Simulation summary

At the PBEsol ΔSCF on r2SCAN+rVV10 geometries level, a C atom (bonded to H, 2 C and Hf; one of 10 alike) of intact adsorbed HfCp2Cl2 on bare Cu(111) surface (at a coverage of 1.14/nm²) (remark: its lab check passed, but had no case like this) shows a core-level C 1s binding energy (from the Fermi level, calibrated to one measured line) of 284.81 eV.